Calculated properties

1. Ca2CdO3 (P-3m1): DFT-HSE06 calculated band gap 4.0 eV